Crystal & Symmetry & System & Theory & Remark & Volume [Å³ per atom] \\
\hline
trigonal CuAgZn & P3m1 & - & SevenNet-l3i5 (machine-learned potential) & - & 15.1 \\
tetragonal Ge$_{5}$Si & I-4m2 & - & Tersoff (force field) & - & 22.2 \\
tetragonal ZnBa$_{4}$ & I4/m & - & r²SCAN+SOC & - & 50.9 \\
rhombohedral ZnMg$_{5}$ & R32 & - & LDA & - & 19.7 \\
GaAl2N2P & P3m1 & - & PBEsol & - & 13.6 \\
trigonal SnAlTe$_{3}$ & P-31m & - & r²SCAN+rVV10 & - & 32.3 \\
trigonal Cd$_{3}$Hg$_{3}$S$_{5}$Se & P3m1 & - & PBEsol & - & 25.6 \\
trigonal Mn$_{2}$SrSb$_{2}$ & P-3m1 & under biaxial strain of -2% in the (0001) plane & HISS & not the ground state; doubtful: it relaxed to a cell whose proportions differ from the given one's by over 8% & 28.9 \\
trigonal AlIn$_{5}$Sb$_{6}$ & P3m1 & - & PBEsol & - & 33.7 \\
CuPS4 & P-1 & - & r²SCAN+D4 & - & 24.3 \\
tetragonal AuPd$_{3}$ & I4/mmm & external pressure of 8 GPa & MS1 & - & 14.6 \\
Li3ReO4 & I-42m & at 10 GPa & SCAN+rVV10 & - & 9.2 \\